First-principles data

CoO2 (space group Pa-3) by r²SCAN+U → B0 271 GPa
NSOF5 (space group #6) by r²SCAN+D4 → density ρ 2.33 g cm⁻³